Computed values

HfIn₂SiO₇ (space group Cm); r2SCAN meta-GGA; mean Hf–neighbor distance (5 nearest neighbors): 2.008 Å; mean Si–neighbor distance (5 nearest neighbors): 1.890 Å